Simulation summary

According to DFT (PBEsol), W diffusion along the coincidence interface of Ru(0001) with Ta-terminated WC-type TaN(0001) (coincidence-site match of 16:13 surface cells, θ = 13.9°, TaN strain 2.2%, 2.2%) (remark: the same calculation in r2SCAN missed its lab check; an idealized interface; metastable, as the host can rebuild around the defect) has an energy of the pair of substitutional W and a vacancy on Ru sites above the most stable state of W there of 1.54 eV.